Calculated properties

r2SCAN with HSE06 band edges gives the point defect V_O in Ti₃Sn₇O₂₀ [Cmmm, orthorhombic] (8o site at (0.2, 0, 0.3)) (remark: further charges may be stable) a ZPL energy for hole capture by the 0 charge state of 2.26 eV, a relaxation energy E_rel (hole capture, initial charge 0) of 0.99 eV, an avg. phonon energy (h⁺ capture at q = 0) of 58 meV, a lower-bound estimate of the Huang–Rhys parameter S for hole trapping in charge state 0 of 17.1, a classical hole capture barrier (q = 0) of 0.40 eV and a PL band maximum ħω_max for radiative capture of a VBM hole in charge state 0 of 1.26 eV. r2SCAN on a learned potential's paths gives Caᵢ migration in CaHgSn [P6₃mc, hexagonal] (path: the easiest) an E_m of 0.91 eV. r²SCAN predicts that the (102) surface plane of YCuAs₂ [P4/nmm, tetragonal] (outermost layer CuAs, subsurface Y) has an electron work function of 3.92 eV. r²SCAN gives the (110) surface of ErPtBi [F-43m] (ending in ErPtBi over ErPtBi) a γ_surf of 1.14 J m-2. r2SCAN with HSE06 band edges gives the point defect Sᵢ in CoSbS₃ [Pnma, orthorhombic] (at the allowed chemical potentials that minimize its formation energy) (remark: further charges may be stable) an energy of defect formation with the Fermi level at the gap centre of 1.75 eV. r²SCAN gives the (001) surface of Ti4TaC5 [I4/m] (ending in Ti4TaC5 over Ti4TaC5) a γ_surf of 1.71 J m-2. r2SCAN with HSE06 band edges gives interstitial H in SrCaSi [Pnma] (in the growth that favours it most) (remark: further charges may be stable) an energy of defect formation with the Fermi level at the gap centre of 0.71 eV. r2SCAN with HSE06 band edges gives HgGa₄P₄Se [R3m, rhombohedral] a p-type pinning level above the valence band edge of 0.53 eV and an n-type doping limit (E_CBM − E_F) of 0.64 eV. HSE gives the point defect N_S in Ruddlesden–Popper Nd₂Ti₂O₅S₂ (remark: further charges may be stable; 4f levels left out) a trap level E_t − E_v (0/-) of 0.17 eV and a trap depth E_c − E_t (0/-) of 1.85 eV. r2SCAN+rVV10 predicts that gold(I) bromide [P4₂/ncm, tetragonal] has a layer thickness between outermost atomic planes of 4.05 Å, an interlayer spacing in the crystal of 6.30 Å and a shortest interlayer contact of 3.74 Å. r²SCAN predicts that the (111) surface plane of inverse Heusler Mn₂RhGa [F-43m, cubic] (outermost layer Mn, subsurface Rh) has an electron work function of 3.44 eV. r2SCAN+rVV10 predicts that the (001) surface plane of Ba₂MnPd₃Sb₄ [P-4m2, tetragonal] (outermost layer Ba, subsurface Sb and, on the other side, outermost layer Pd, subsurface 2 Sb) has an average surface formation energy of 1.03 J m-2 and a mean surface stress (f_xx + f_yy)/2 (tension positive) of 0.3 N/m.